Calculated properties

- rock-salt InAs (Fm-3m): LDA mean density of states in a window of roughly ±0.2 eV centred on E_F 0.568 states/eV per atom, Fermi-surface average of v_F 8.519 10⁵ m/s
- ordered Sc2Ga0.5Al0.5As3 (P3m1, trigonal): HSE03 theoretical electronic band gap 1.4 eV
- IrW2NbO8 (Cmmm, orthorhombic), +2.25% shear strain between [100] and [010]: PET-OMAD-S (machine-learned potential) strain energy per atom 0.238 meV atom⁻¹, shear component of the stress tensor 0.596 GPa
- TaSbO5 (Pm, monoclinic): PBEsol cell volume per atom 14 Å³ per atom